DFT results

PBEsol gives AlInGa2O6 (P-3m1) a wavenumber of the lowest-lying optical phonon at the Brillouin zone centre (negative if imaginary) of 97.11 cm^-1. r²SCAN predicts that an isolated sheet of Ge2SSe (+1% in-plane biaxial strain) (remark: doubtful: it relaxed to a cell whose proportions differ from the given one's by over 8%) has a wavenumber of the lowest-lying optical phonon at the Brillouin zone centre (negative if imaginary) of 40.12 cm^-1.